compound  symmetry  system  functional  remark  result
S5SeSn3  P3m1, #156  Sb-for-S substitution (site 3 of 5), 5% Sb doping  DFT-LDA  -  calculated gap between filled and empty levels 0.000 eV
GaAs  P3m1  Fe substituting for Ga, 1 in 18  PBE+U  doubtful: the moment doesn't fit the electron count, so bands are partly filled on this k-mesh  calculated gap between filled and empty levels 0.000 eV
half-Heusler BiLiMg  -  neutral Bi monovacancy, supercell size: 24 atoms  HSE06 hybrid DFT  doubtful: the moment doesn't fit the electron count, so bands are partly filled on this k-mesh  calculated gap between filled and empty levels 0.000 eV; net spin moment of the cell 0.750 μB; largest spin moment on one atom 0.024 μB
gray As  R-3m  Sn substituting for As, 1 in 32  DFT (PBEsol)  -  calculated gap between filled and empty levels 0.000 eV